Simulation summary

* a-La2Hf2O7, reaction La-O + NH3 → La-NH2 + H-O of one molecule with one La-O bond, at one 2.55 Å bond picked as typical, with the attacked La bonded to 8 O, and the leaving O to 1 Hf and 3 La at angles of 101°, 111° and 115° to the bond, in the product: r²SCAN+rVV10 (remark: a learned potential made the glass; other bonds change too; the attacked bond doesn't fully break) distance of the departing oxygen atom from the attacked lanthanum atom 2.66 angstrom, distance from the molecule-derived N to the attacked La site 2.90 angstrom, interatomic distance between the reacting molecule's N and the migrating H 3.86 angstrom, r(leaving O···transferred H) 0.97 angstrom
* a-LaAlO3, reaction La-O + H2 → La-H + H-O of one molecule with one La-O bond, at one 2.22 Å bond picked for a low product, with the attacked La bonded to 6 O, and the leaving O to 3 La at angles of 118° and 127° to the bond, in the product: r²SCAN+rVV10 (remark: a learned potential made the glass; the attacked bond doesn't fully break) distance of the departing oxygen atom from the attacked lanthanum atom 2.42 angstrom, La–H attack distance (target atom to the attacking atom of the molecule) 2.38 angstrom, H(attacking)–H(transferred) distance 2.87 angstrom, r(leaving O···transferred H) 1.00 angstrom